Simulation summary

With r²SCAN, we obtain for a rhenium dopant on a gallium site (ReGa) in InGaZnO₄ (IGZO) (space group P2/m, no. 10) (cation-ordered structure, total magnetic moment 1 μB for q = +3 and 2 μB for q = +2) (remark: such energies were too low in their lab check) a vertical emission energy for radiative capture of an electron by the defect in charge state +3 of 0.44 eV and a vertical optical transition energy for hole ionization at q = +3 of 1.35 eV.
With TASK, we obtain for interstitial hydrogen near the interface between amorphous HfO₂ and the underlying amorphous Al₂O₃ (depth of 0.8 Å in amorphous Al₂O₃ from interface 2, 1 O neighbor(s) in charge state +1, 2 Hf neighbor(s) in charge state -1) (remark: one site in one model; a metastable level in HSE06; the H stays a proton, with its electrons on the stack's own atoms; not converged with the cell's size; a charge may be bound only by the small cell; the same calculation in HSE06 missed its lab check) an ε(0/-1) − E_VBM, a-HfO₂ of 1.12 eV.
With r2SCAN-D4//ωB97X-D3(BJ), we obtain for the gas-phase DEA reaction BHI + e⁻ → BI⁻ + H (remark: not checked against measurements) a 0 K thermochemical threshold energy of 2.38 eV.
Calculations on Zr on Al's site next to a vacancy of Al in wurtzite AlN (space group P63mc) (in the lowest form on its migration path) with HSE (remark: a rival form or path lies close; not checked against measurements) yield an Ω_rel for q = -2 with E_F at the valence-band maximum of 10.7 Å^3 and a relaxation volume in charge state -2 with the Fermi level at the conduction band minimum of -3.3 Å^3.